Simulation summary

According to DFT-r2SCAN, CuAg3Hg2Si2S8 [P1, No. 1] has a hole mass (harmonic mean over directions) of 0.691 m_e.
At the DFT-HSE06 level, BaTl2Se2O8 [R-3m, No. 166] (remark: doubtful) shows a hole mass (harmonic mean over directions) of 2.720 m_e.
According to r2SCAN+D3(BJ), C18Cl12 [C2/c, No. 15] has a hole mass (harmonic mean over directions) of 6.005 m_e.
At the DFT-r2SCAN level, C6H4BBrO2 [C2/c] (-2.25% biaxial strain in the (001) plane, other dimensions held) (remark: doubtful) shows a hole mass (harmonic mean over directions) of 3.002 m_e.
According to DFT-PBEsol, MgSb4O8 [P-1, No. 2] has a hole mass (harmonic mean over directions) of 1.491 m_e and a median energy of the optical transitions of 5.059 eV.
According to DFT (LDA), RbCdCO3F [P-6m2, No. 187] (remark: doubtful) has a hole mass (harmonic mean over directions) of 5.264 m_e.
According to DFT-r2SCAN, GaS [R-3m, No. 166] (under uniaxial strain of +2.4% in the [11-20] direction, other dimensions fixed) has a hole mass (harmonic mean over directions) of 0.539 m_e.
According to mTASK, C6H4S4 [P2_1/c, No. 14] (under 4.5 GPa) has a hole mass (harmonic mean over directions) of 1.444 m_e.